First-principles data

| formula | space group | system | expt. | method | remark | result |
|---|---|---|---|---|---|---|
| AlPt | P63/mmc | - | - | PBEsol | - | DOS near E_F (about ±0.2 eV) 0.247 states/eV per atom; average electron speed at the Fermi level 9.900 10⁵ m/s; polycrystalline shear modulus in the Voigt-Reuss-Hill approximation 36.33 GPa; Young's modulus (Voigt–Reuss–Hill average) 101.3 GPa; elastic modulus C11 170.7 GPa; elastic modulus C12 158.6 GPa |
| Ba4Hf3O10 | I4/mmm | - | - | PBEsol | doubtful | m_h* (harmonic average over directions) 1.412 m_e |
| fcc iridium | Fm-3m | under biaxial strain of +1.5% in the (110) plane | - | PBEsol | - | DOS near E_F (about ±0.2 eV) 0.939 states/eV per atom; average electron speed at the Fermi level 7.682 10⁵ m/s; E_strained − E_unstrained 15.87 meV atom⁻¹; direction-averaged in-plane stress σ_ip (positive for tension) 11.64 GPa |
| GeSi13 | Cm | uniaxially strained by -1.6% along [010] | - | PBEsol | - | E_strained − E_unstrained 2.606 meV atom⁻¹; axial stress under uniaxial loading (tensile positive) -2.574 GPa |
| CrNi2S4 | I-42m | - | - | rev-vdW-DF2 | - | calculated energy gap 0.00 eV |
| monteponite (cadmium oxide) | - | uniaxial [001] strain of +2.25%, laterally clamped | unstrained CdO (Fm-3m): optical gap 2.1 eV (mostly optical data, may exceed electronic gap) | r²SCAN | - | calculated energy gap 0.00 eV |
| Nd2MnReGa2 | P-4m2 | - | - | PBEsol | - | formation energy per atom -0.14 eV per atom |
| Au3SbSr4 | I4/mmm | under biaxial strain of -2% in the (001) plane | - | HSE12s+SOC | - | DOS near E_F (about ±0.2 eV) 0.433 states/eV per atom; E_strained − E_unstrained 6.258 meV atom⁻¹; direction-averaged in-plane stress σ_ip (positive for tension) -1.707 GPa |